DFT results

According to DFT-PBE, InAuSb2 in P3m1 has a volume of 32.8 Å³ per atom.